Calculated properties

## a-Zr2Al2O7, reaction Zr-O + HCl → Zr-Cl + H-O of one molecule with one Zr-O bond, one 2.18-Å bond chosen as typical, the Zr under attack bonded to 7 O, the departing O to 1 Al and 3 Zr at 99°, 99° and 131° to that bond, in the reacted structure
r²SCAN+rVV10 results
remark: a learned potential made the glass; other bonds change too; the molecule falls apart with no barrier; the attacked bond doesn't fully break
separation between the Zr under attack and the departing O: 2.18 angstrom
r(Zr_attacked–Cl_molecule): 2.79 angstrom
distance between the Cl of the molecule and the transferred H: 2.07 angstrom
d(O_leaving–H_transferred): 0.97 angstrom